DFT-r2SCAN gives the (010) AgBi2O3F surface (P2_1/m, #11) (5.3 Å slab) an electron affinity of 3.1 eV.